DFT (PBEsol) predicts that ZrCo2Sn [Fm-3m] (on the lattice of TiCo2Sn) has an electronic density of states near the Fermi level (within about 0.2 eV) of 0.553 states/eV per atom, a mean Fermi velocity ⟨v$_F$⟩ of 2.566 10⁵ m/s, a DOS spin polarization near E$_F$ of -10.82 %, a polycrystalline shear modulus in the Voigt-Reuss-Hill approximation of 105.4 GPa, a Young's modulus (Voigt–Reuss–Hill average) of 278.5 GPa and an elastic stiffness c11 of 361.3 GPa.
DFT (r2SCAN) gives B31 NiSi an electronic density of states near the Fermi level (within about 0.2 eV) of 0.273 states/eV per atom.